r2SCAN run on Mo(110), with half a layer of O in threefold hollows (2×1), recoil ejection of Mo from the surface, kick along the outward normal to the Mo atom, which has 10 Mo-Mo and 1 Mo-O bonds to the surface and lies 1.20 Å below the highest atom, 1.12 nm² cell at 0 K finished: mean length of its Mo-Mo bonds to the surface (before the kick) = 2.88 Å, d(Mo–O) for the bond to the surface before the kick = 2.03 Å, net atomic charge from Bader analysis of the Mo atom about to be kicked = 0.34 e, mean partial charge from Bader analysis on the molybdenum attached to it before momentum transfer = 0.31 e, mean partial charge from Bader analysis on the oxygen attached to it before momentum transfer = -0.99 e